Crystal; Symmetry; Functional; Result
O8 S2 Tl1 V1; P-3; HSE06; magnitude of the largest V magnetic moment within atomic spheres 1.58 μB
La2 Rh1 Zn7; P-4m2; r²SCAN; "absorptive part of the interband relative permittivity at 3 eV 9.6; absorptive part of the interband relative permittivity at 5 eV 7.3"
Y10In3Te3; P-62m; r²SCAN; "Te 5s orbital occupancy per atom 1.6; mean energy of the filled tellurium 5s states measured from the Fermi level -12.70 eV; Te 5p orbital occupancy per atom 4.3; mean energy of the filled tellurium 5p states measured from the Fermi level -4.51 eV"
As2 S1 Te2; P-1; HSE06; "calculated minimum direct band gap 0.94 eV; calculated E_gap with SO coupling 0.75 eV; calculated direct band gap with SOC 0.91 eV"
C19H15BrN2O; P-1; r2SCAN+rVV10 shifted to the HSE06 gap; "static index of refraction (electronic only) 1.90; ε_inf 3.62; index of refraction n for 589 nm light 2.05; Δn (long-wavelength limit) 0.437; Δn(589 nm) 0.681; direct optical absorption onset E_onset at 1 μm⁻¹ 2.57 eV"
Ag1 O3 V1; P21/m; r2SCAN + SOC; "hole-band spin splitting 0.00 meV; k-linear spin-splitting coefficient of the valence band 0.00 eV Å; spin-orbit-induced spin splitting in the conduction band 0.00 meV; conduction-band spin-splitting constant α 0.00 eV Å"
Cr2B; Pnma; r²SCAN; "plasma energy 2.95 eV; Fermi-surface rms average of vF 2.21 ×10⁵ m/s; interconnect figure of merit ρλ 13.4 ×10⁻¹⁶ Ω m²; plasma frequency along the direction where it is lowest 2.25 eV; highest plasma frequency ωp in any direction 3.68 eV; ρ0λ along the best axis 9.53 ×10⁻¹⁶ Ω m²"
tetragonal CsAuBr3 perovskite; I4/mmm; r2SCAN+rVV10 shifted to the HSE06 gap; "n(E ⊥ c) at 589 nm 1.14; nc(589 nm) 2.35"